Simulation summary

We ran hybrid DFT (HSE06) on low-density amorphous InGaZnO$_{4}$ (4.75 g/cm³) with one O atom replaced by F (site-averaged) (remark: a learned potential made the glass; not checked against measurements) and found that its V_O filling energy per ½F$_{2}$ (charge 0 vacant, +1 occupied, ε$_{F}$ at the CBM, negative if energy is released) is -4.06 eV.